rhombohedral Rh$_2$Cu$_3$ intermetallic in R-3m, #166 (fixed Au$_2$Cu$_3$ cell) was studied in r2SCAN, where its mean nearest-neighbour distance equals 2.526 Å and its average Rh-site bond length (13 nearest neighbors) equals 2.790 Å.